{"formula": "Ba2CePaO6", "sg": "Fm-3m", "xc": "r²SCAN", "highest NQR line (O) [MHz]": 0.627}